DFT results

chalcopyrite silver indium selenide; r2SCAN meta-GGA; high-frequency dielectric constant ε∞ (r2SCAN): 8.45; vs measured: electronic permittivity = 7.2 (298 K)
PZT 20/80 [No. 35]; r2SCAN meta-GGA; density: 7.73 g/cm3; formation energy with respect to competing phases: 10 meV atom⁻¹; E_coh: 5.82 eV/atom
Pr2CI2 [P-3m1]; HSE06 hybrid DFT (remark: 4f levels left out); calculated energy band gap: 0.90 eV
MnNb35N18 [No. 1]; r2SCAN meta-GGA; largest site-resolved magnetic moment: 3.36 μ_B; energetic preference for ferromagnetism over the lowest-lying alternative ordering: -4 meV per magnetic atom
(XeF2)(TeF6) [No. 148], (21-31)-oriented surface; r2SCAN+rVV10; surface formation energy: 0.07 J m-2
Nb5N6 [No. 193], (10-12)-oriented surface; the study of adsorption in HSE06 (starting from r2SCAN's structures); HSE06-calculated hydrogen adsorption energy ΔE_H: -0.79 eV
KTiO2(OH)·H2O [No. 1], (110)-oriented surface; r2SCAN meta-GGA; surface formation energy: 0.28 J m-2
Cu(N2)(AsF6) [No. 33]; r2SCAN+rVV10; calculated energy band gap: 2.85 eV
GeSi2 [No. 187]; r2SCAN meta-GGA; modulus of rigidity (G): 64 GPa; modulus of elasticity: 155 GPa
BaSm2PdO5 [No. 127]; r2SCAN meta-GGA; density: 7.92 g/cm3; formation energy with respect to competing phases: -33 meV atom⁻¹
Ca4HfN4 [P-1]; r2SCAN meta-GGA; B0: 95 GPa
YAlGeTe [No. 164]; r2SCAN+rVV10; cell volume per atom: 26.4 Å^3/atom